crystal & case & method & remark & indium-115 quadrupolar coupling C_Q [MHz] & η$_{Q}$ \\
\hline
amorphous oxide of In and Zn in the atomic ratio 2:1 & In atom (bonded to 6 O; 2.48 Å from the defect) at interstitial H (charge +1; as a hydroxyl; nearest metals Zn at 2.4 Å, In at 2.5 Å, In at 2.6 Å, In at 2.7 Å and Zn at 2.8 Å) & DFT (r2SCAN) & such values missed their lab check, which had only other elements; a learned potential made the glass & -264 & 0.13 \\